{"compound": "adsorbed HfF3 on the silicon-terminated (210) surface of HfSi (indexed with b < c < a)", "method": "detailed balance with unit sticking on RPBE//rev-vdW-DF2", "remark": "the same calculation in rev-vdW-DF2 missed its lab check on binding energies", "log10 of the rate constant for desorption in s⁻¹ at 200 °C": -6.7, "log10 of the rate constant for desorption in s⁻¹ at 300 °C": -2.5, "log10 of the rate constant for desorption in s⁻¹ at 400 °C": 0.4}
{"compound": "gaseous PCl2(NiPr2)⁻", "system": "doublet, anion of: dichloro(diisopropylamino)phosphine", "method": "ωB97X-D3(BJ)", "shortest P–Cl bond length (central atom to ligand) [Å]": 2.445, "longest P(center)–Cl(ligand) distance [Å]": 2.462, "P–N distance [Å]": 1.662, "angle Cl-P-Cl [°]": 152, "θ_Cl-P-N [°]": 95}
{"compound": "O_i in a-In-Ga-Zn-O (In:Ga:Zn = 1:3:6)", "system": "average over sites", "method": "HISS", "remark": "a learned potential made the glass; not checked against measurements; it may sooner change its charge at some sites; a lower hop is often missed", "lowest single-hop barrier (charge -2, the spare oxide ion moves on) [eV]": 0.85}
{"compound": "bare (111)-oriented rhodium surface", "system": "surface Rh atom (bonded to 9 Rh, and to C of the adsorbate; 0.1 Å above the adsorbate-free surface's top heavy atom; one of 2 alike) beside intact adsorbed Pt(MeCp)Me3, surface coverage 1.01 nm⁻²", "method": "r2SCAN on r2SCAN+rVV10 geometries", "remark": "partly dissociated, with a bond stretched by over 18%", "Bader charge on Rh in the ground state [e]": 0.04, "atoms-in-molecules (AIM) charge on Rh with the core vacancy present and its charge counted [e]": -0.09}
{"compound": "the gas-phase protolysis SiH(CH3)(OH)2 + H2O → SiH(OH)3 + CH4", "method": "PW6B95-D3(BJ)//ωB97X-D3(BJ)", "remark": "the same calculation in ωB97M-V missed its lab check on activation energies", "singlet TS enthalpy relative to isolated reactants (T = 298 K) [kJ mol⁻¹]": 149.6}
{"compound": "(10-10) surface of GaN, capped with one OH per top-layer Ga and one H per top-layer N, after uptake of 4.1 HCl per nm²", "system": "reaction HCl(g) → HCl(surface, split or whole), surface area of 0.99 nm² per cell", "method": "HSE06//r2SCAN+rVV10", "remark": "not checked against measurements; a rebuilt layer, which a real surface needn't reach", "integral reaction energy at this coverage, averaged from zero coverage [eV]": -0.97, "average reaction energy from 2.0 per nm² to this coverage [eV]": -1.00}
{"compound": "gas-phase oxidative addition NbHCp2 + H2O → NbH2Cp2(OH)", "method": "transition-state theory with Eckart tunneling on ωB97M-V//ωB97X-D3(BJ)", "remark": "this method missed its lab check on rates; needs a change of spin, so may be far slower; may be far slower at low pressure", "log10 P_rxn (per collision, singlet channel, T = 100 °C, high-pressure limit)": -10.1, "log10 P_rxn (per collision, singlet channel, T = 200 °C, high-pressure limit)": -9.1, "log10 P_rxn (per collision, singlet channel, T = 300 °C, high-pressure limit)": -8.4, "log10 P_rxn (per collision, singlet channel, T = 400 °C, high-pressure limit)": -7.9}
{"compound": "diffusive transport of aluminum along the Rh(111)/TiN(111) coincidence interface (TiN terminated by Ti)", "system": "16:13 lattice match, 13.9° rotation, strains of -0.4% and -0.4% in TiN", "method": "RPBE", "remark": "the same calculation in r2SCAN missed its lab check; an idealized interface; metastable, as the host can rebuild around the defect", "Em(Al_Rh–V_Rh) along [-101] [eV]": 1.63, "Em(Al_Rh–V_Rh) along [1-21] [eV]": 1.63}